{"formula": "In2Al4Te5Se", "sg": "Cm", "xc": "r²SCAN+D3(BJ)", "theoretical band gap [eV]": 1.74}
{"formula": "Ag2V3S6Se", "sg": "P-62m", "case": "(10-10) surface, 4.7 Å film", "xc": "LDA", "density of states within about 0.2 eV of the Fermi level [states/eV per atom]": 0.621}
{"formula": "LaNi4Si2", "sg": "No. 140", "xc": "PET-OMat-S (machine-learned potential)", "formation energy [eV/atom]": -0.59}
{"formula": "Hf2IrAl3", "sg": "No. 194", "case": "neutral antisite Al on the Ir sublattice, 36-atom supercell, elemental reference states", "xc": "LDA", "remark": "doubtful: it includes the strain energy of another functional's geometry", "formation energy [eV]": 1.35}
{"formula": "Ba3ScNb2O9", "sg": "No. 164", "xc": "r²SCAN", "density of states within about 0.4 eV of the Fermi level [states/eV per atom]": 0.214}
{"formula": "CaPd4Bi2", "sg": "P42/mnm", "case": "Sr substituting for Ca, 1 in 4", "xc": "r²SCAN", "substitution energy [eV]": -0.17}
{"formula": "In2GaTe2Se", "sg": "No. 5", "xc": "GGA-PBEsol", "density of states within about 0.4 eV of the Fermi level [states/eV per atom]": 0.401}
{"formula": "ordered NbTe0.75Se0.25S", "sg": "No. 6", "xc": "r²SCAN+D3(BJ)", "remark": "doubtful: it includes the strain energy of another functional's geometry", "energy of mixing from NbSeS and NbTeS in the R3m structure [meV/atom]": -5.070}
{"formula": "Mg2Pb3S4Se", "sg": "No. 166", "case": "(11-20) surface plane, 6.0 Å thick film", "xc": "HSEsol", "ionization potential [eV]": 5.01}
{"formula": "Li2IrI3Br3", "sg": "P1", "xc": "PBEsol+SOC", "remark": "doubtful: it includes the strain energy of another functional's geometry", "energy of mixing from Li2IrBr6 and Li2IrI6 in the P-31m structure [meV/atom]": -0.55}
{"formula": "Ti3Ga2O", "sg": "No. 213", "case": "Al substitutional on Ga, 1/8 substitution", "xc": "rev-vdW-DF2", "density of states within about 0.4 eV of the Fermi level [states/eV per atom]": 0.501}
{"formula": "Ti2Pt6CuAg3", "sg": "No. 8", "xc": "r²SCAN", "density of states within about 0.4 eV of the Fermi level [states/eV per atom]": 0.416, "energy of mixing from TiPt3Ag2 and TiPt3Cu2 in the Cmmm structure [meV/atom]": 16.10}